Simulation summary

derived from AMSET without the carriers' screening of phonons (r²SCAN's bands fitted to HSE06's, with spin-orbit coupling), and from the phonons' Boltzmann equation (r²SCAN) predicts that tetragonal Ga₅Sb₄P (space group I4̄) (temperature: 300) has a peak figure of merit with holes at 900 K for the lattice scaled from 300 K of 0.69. derived from AMSET without the carriers' screening of phonons (r²SCAN's bands fitted to HSE06's, with spin-orbit coupling), and from the phonons' Boltzmann equation (r²SCAN) predicts that tetragonal AgCuMgGeTe₄ (space group I4̄) (temperature: 300) has a peak figure of merit with holes at 900 K for the lattice scaled from 300 K of 1.90. derived from AMSET without the carriers' screening of phonons (r²SCAN's bands fitted to HSE06's, with spin-orbit coupling), and from the phonons' Boltzmann equation (r²SCAN) gives full-Heusler Ru₂TiSi a peak figure of merit with holes at 900 K for the lattice scaled from 300 K of 0.33. derived from AMSET without the carriers' screening of phonons (r²SCAN's bands fitted to HSE06's, with spin-orbit coupling), and from the phonons' Boltzmann equation (r²SCAN+rVV10) predicts that Ag3AuIn2Ga2Te8 (space group P-4) (temperature: 900, bands: hse06, carriers: holes, doping: 19) has a peak figure of merit with holes at 900 K for the lattice scaled from 300 K of 3.73.